Computed values

When cyclo[C(CHCH2)CHCHCHCHCH] adsorbed on Mo(321) is calculated with detailed balance with unit sticking on r2SCAN+rVV10//rev-vdW-DF2 (remark: the same calculation in rev-vdW-DF2 missed its lab check on binding energies), the log10 of the desorption rate constant in s⁻¹ (200 °C) is -28.3, the log10 of the desorption rate constant in s⁻¹ (300 °C) is -20.0 and the log10 of the desorption rate constant in s⁻¹ (400 °C) is -14.1.